Formula & Symmetry & Functional & Mixing energy relative to Na2HOCl and Na2HOBr in the P21/m structure [meV atom⁻¹] \\
\hline
Na4H2O2BrCl & Pm & OFR2 & 4.594 \\